compound & space group & theory & field gradient Vzz (Y) [×10²¹ V/m²] & field gradient Vzz (Mg) [×10²¹ V/m²] & field gradient Vzz (Ni) [×10²¹ V/m²] & field gradient's asymmetry (Ni) & quadrupole coupling size (Ni) [MHz] & highest NQR line (Ni) [MHz] \\
\hline
YMgNi4 & F-43m & r²SCAN & 0.00 & 0.00 & -1.93 & 0.00 & 7.55 & 3.78 \\